half-Heusler TiPtGe in F-43m, no. 216, neutral Vac_Pt center, Pt-rich limit | r²SCAN | formation energy E_f 3.4 eV
MnAm2N3 in Immm, no. 71, neutral Vac_N center, N-rich limit | r²SCAN | formation energy E_f 1.6 eV
TlIn5Se7 in P21/m, no. 11, neutral Vac_In center, In-rich limit | r²SCAN+rVV10 | formation energy E_f 2.1 eV
K2PbTe2 in Cmc21, neutral Te vacancy, Te-rich | r²SCAN+rVV10 | formation energy E_f 2.7 eV
Zn3Al2S6 in R3, neutral S vacancy, S-rich | r²SCAN | formation energy E_f 2.8 eV
AgGaSnSe4 in I-4, no. 82, neutral Vac_Se center, Se-rich limit | r²SCAN | formation energy E_f 1.9 eV
AgGe3Te4 in Pm, neutral Ge vacancy, Ge-rich | r²SCAN+rVV10 | formation energy E_f 0.3 eV
LaTi2N2 in Immm, no. 71, neutral Vac_N center, N-rich limit | r²SCAN | formation energy E_f 4.7 eV
Ni3V2O8 (nickel orthovanadate) in Cmce, no. 64, neutral Va_Ni center, Ni-rich limit | r²SCAN+U | formation energy E_f 5.0 eV
MnCo2Ga3 in P-3m1, no. 164, neutral Vac_Mn center, Mn-rich limit | r²SCAN | formation energy E_f -0.2 eV
CeAgZnAs2 in P3m1, no. 156, neutral Vac_Zn center, Zn-rich limit | r²SCAN+rVV10 | formation energy E_f 0.3 eV
RbHgI3 in P21/c, no. 14, neutral Vac_I center, I-rich limit | r²SCAN+rVV10 | formation energy E_f 1.8 eV
PrAuSb2 in P4/nmm, no. 129, neutral Vac_Au center, Au-rich limit | r²SCAN+rVV10 | formation energy E_f 0.4 eV
Sr3V2O8 in R-3m, neutral V vacancy, V-rich | r²SCAN | formation energy E_f 13.3 eV
GaAlSb2 in R3m, neutral Al vacancy, Al-rich | r²SCAN | formation energy E_f 2.8 eV
RbBiO2 in C2/c, no. 15, neutral Vac_O center, O-rich limit | r²SCAN | formation energy E_f 3.4 eV
Sc4TiN5 in C2/m, no. 12, neutral Vac_N center, N-rich limit | r²SCAN | formation energy E_f 4.0 eV
MgZr3N in Cmcm, no. 63, neutral Vac_N center, N-rich limit | r²SCAN | formation energy E_f 4.8 eV
AgIn3As2Se2 in Fmm2, no. 42, neutral Vac_Ag center, Ag-rich limit | r²SCAN+rVV10 | formation energy E_f 0.6 eV
AgHg2BSe4 in I-4, no. 82, neutral Vac_Hg center, Hg-rich limit | r²SCAN+rVV10 | formation energy E_f 0.9 eV
Ca3Pd6Sb5 in Pmmn, no. 59, neutral Vac_Ca center, Ca-rich limit | r²SCAN | formation energy E_f 3.2 eV
Rb2Cu2SnTe4 in Fmm2, no. 42, neutral Vac_Cu center, Cu-rich limit | r²SCAN+rVV10 | formation energy E_f 0.2 eV
ordered Mg0.75Zn0.25Te in P-43m, no. 215, neutral Vac_Zn center, Zn-rich limit | r²SCAN | formation energy E_f 3.4 eV
hexagonal antiperovskite Ba3SbN in P63/mmc, no. 194, neutral Vac_N center, N-rich limit | r²SCAN | formation energy E_f 2.8 eV
K2SnSe3 in P21/c, no. 14, neutral Vac_Se center, Se-rich limit | r²SCAN | formation energy E_f 1.3 eV
Cd4ZnSe5 in R3m, neutral Cd vacancy, Cd-rich | r²SCAN+rVV10 | formation energy E_f 3.5 eV
orthorhombic neodymium gallate, neutral Vac_O center, O-rich limit | HSE | formation energy E_f 5.5 eV
Mo5AlGe2 in I4/mcm, no. 140, neutral Vac_Mo center, Mo-rich limit | r²SCAN | formation energy E_f 0.9 eV
Ga2AlN3 in Imm2, no. 44, neutral Vac_Al center, Al-rich limit | r²SCAN | formation energy E_f 9.4 eV
Gd2AuGe in Amm2, no. 38, neutral Vac_Au center, Au-rich limit | r²SCAN | formation energy E_f 2.0 eV
Zn2SiS4 in I-42m, no. 121, neutral Vac_S center, S-rich limit | r²SCAN | formation energy E_f 3.1 eV
Pb3GeO5 in P21, neutral O vacancy, O-rich | r²SCAN+rVV10 | formation energy E_f 3.4 eV